Calculated properties

Task: estimate the DFT (LDA) result for tellurium substituting for antimony in alpha-AgMgSb (1 in 8) (remark: doubtful: it includes the strain energy of another functional's geometry).
Answer: energy of substitution 0.04 eV

Task: estimate the DFT (r2SCAN) result for neutral zirconium on the iridium site in tetragonal CaIr₂Zr (P4/mmm) (32-atom cell, from the pure elements).
Answer: formation energy 2.69 eV

Task: estimate the TM result for cubic Cd₃Zr (Pm3̄m) (remark: doubtful: it includes the strain energy of another functional's geometry).
Answer: formation energy per atom -0.13 eV/atom

Q: What does optB88-vdW give for the (010) surface of V3Cu (Cmmm) (9.7 Å film) (remark: doubtful: it includes the strain energy of another functional's geometry)?
A: The E_surf is 2.37 J m⁻².

Q: What does HSE12s give for the (100) monoclinic Fe₄Pd₂Pt₃ surface (C2/m) (8.0 Å film) (remark: doubtful: it includes the strain energy of another functional's geometry)?
A: The E_surf is 1.64 J m⁻².

Task: estimate the MACE-MPA-0 (machine-learned potential) result for monoclinic BaGaInO₅Sr (Cm).
Answer: B0 95 GPa

Task: estimate the optB86b-vdW result for the neutral bismuth self-interstitial in rhombohedral BiCa₂O₆Sb (R3) (40-atom cell) (remark: doubtful).
Answer: calculated largest energy gap near the Fermi level 0.973 eV

Q: What does SevenNet-l3i5+D3(BJ) (machine-learned potential) give for neutral cadmium on the tellurium site (site 3 of 5) in rhombohedral Cd₂Te₅Zn₃ (R3m) (40-atom cell, from the pure elements)?
A: The formation energy is 1.89 eV.

Q: What does TM give for neutral lanthanum on the niobium site in tetragonal Al₄LaNb₂ (I4/mmm) (28-atom cell, from the pure elements) (remark: doubtful: it includes the strain energy of another functional's geometry)?
A: The formation energy is 1.01 eV.

Q: What does hybrid DFT (HSE06) give for tetragonal Rh₅Ru₄ (I4/mmm)?
A: The DOS within ~0.4 eV of EF is 0.719 states/eV per atom.

Q: What does hybrid DFT (HSE06) give for the (100) surface of Sr2CoTcO6 (I4/m) (10.9 Å film) (remark: not the ground state)?
A: The calculated band gap Eg is 1.34 eV.

Q: What does DFT (LDA) give for monoclinic P₃S₄Y₈ (C2/m)?
A: The DOS within ~0.4 eV of EF is 0.374 states/eV per atom.